DFT results

r²SCAN+rVV10 run on MnAsSe4 (C2/m) finished: monolayer total magnetic moment = 2.4 μB per formula unit, layer thickness between outermost atomic planes = 2.95 angstrom, layer strain upon isolation from the bulk = -0.5 %, bulk layer spacing d = 5.94 angstrom, shortest interatomic distance between layers = 3.62 angstrom
r²SCAN with HSE06 band edges run on MoO3 (P63/m), Li_{i} (remark: further charges may be stable) finished: ZPL (h⁺ capture at q = 0) = 3.48 eV, Franck-Condon shift d_FC for capture of a hole by a center of charge 0 = 0.84 eV, ⟨ħω⟩ (h⁺ capture, initial q = 0) = 81 meV, lower-bound estimate of the Huang–Rhys parameter S for hole trapping in charge state 0 = 10.3, ΔE_b (classical, nonradiative hole capture, q = 0) = 2.08 eV, peak emission energy E_em for hole capture at charge 0 (if radiative) = 2.64 eV
DFT (r2SCAN) run on (100)-oriented θ-CuAl2 surface (I4/mcm), outermost layer Cu, subsurface Al and, on the other side, outermost layer Al, subsurface Al finished: mean E_surf = 1.52 J m-2, average of the principal surface stresses (mean of both faces, tension positive) = 0.0 N/m
DFT (r2SCAN) run on (001)-oriented MoSi2 surface (Pnma), outermost layer Mo, subsurface Si finished: work function Φ = 3.72 eV; vs observed: MoSi2 (I4/mmm): work function 4.73 eV
DFT (r2SCAN) run on (110)-oriented Sc5ZrZn4 surface (P4/mmm), outermost layer Sc5ZrZn4, subsurface Sc5ZrZn4 finished: E_surf = 1.39 J m-2
DFT (r2SCAN) run on Ti3IrPtIn3 (P-6), (11-20) surface, ending in half a plane of In over IrPt finished: work function Φ = 4.70 eV
r²SCAN+rVV10 run on TaSeS (R3m) finished: net magnetization = 0.24 μB per atom
r²SCAN with HSE06 band edges run on Y3O4Br (Cmcm), V_{Br}, in the growth limit that most favours this defect finished: ΔH_f (E_F = E_VBM + E_g/2) = -0.26 eV